First-principles data

DFT-PBEsol gives Si2GeO6 (space group C2) ((001) plane strained biaxially by +1.6%) (remark: doubtful) a hole mass (harmonic mean over directions) of 3.147 m_e.
WC predicts that AlGa5P4As2 (space group P3m1) (uniaxial strain ∥ [11-20]: +1.6%, transverse dimensions constant) has a hole mass (harmonic mean over directions) of 0.152 m_e.
PBE+U predicts that a 2D sheet of MnCdCl4 (uniaxially strained in-plane by +2%, normal to a shortest lattice vector) (remark: doubtful) has a hole mass (harmonic mean over directions) of 1.114 m_e.
DFT-PBE gives GaAl2N3 (space group Cm) a hole mass (harmonic mean over directions) of 0.642 m_e.
DFT (LDA) predicts that Li5PS4Cl2 (space group Amm2) has a hole mass (harmonic mean over directions) of 1.344 m_e.
GFN1-xTB (tight binding) gives brookite (titanium dioxide) ((001) in-plane biaxial strain of +1%, no out-of-plane cell relaxation) a hole mass (harmonic mean over directions) of 2.708 m_e, an energy relative to the unstrained cell of 1.984 meV/atom and a mean in-plane stress, positive in tension of 3.231 GPa. In experiments on unstrained TiO2 (anatase, I41/amd), the hole mass is 0.8 m_e (298 K).
DFT-r2SCAN gives CrMoO6 (space group Amm2) ((001) plane strained biaxially by +2.4%) a hole mass (harmonic mean over directions) of 1.514 m_e.
DFT-PBE predicts that a 2D sheet of BiSbSeTe2 (under an in-plane biaxial strain of +1.5%) has a hole mass (harmonic mean over directions) of 0.609 m_e, an energy relative to the unstrained cell of 3.248 meV/atom and a mean in-plane stress, positive in tension of 1.088 N/m.
DFT (LDA) predicts that ordered Ge0.5Si2.5N4 (space group Pm) has a hole mass (harmonic mean over directions) of 1.066 m_e.
GLLB-SC predicts that AlGa5P6 (space group P3m1) (uniaxial strain ∥ [1-100]: +1%, transverse dimensions constant) has a hole mass (harmonic mean over directions) of 0.306 m_e.
DFT-PBEsol predicts that ordered Hf0.5Zr0.5O2 (space group I41/a) ([001] axis strained uniaxially by -1.2%) (remark: doubtful) has a hole mass (harmonic mean over directions) of 1.666 m_e.
PW91 predicts that Sn3ZrS8 (space group R-3m) has a hole mass (harmonic mean over directions) of 1.022 m_e.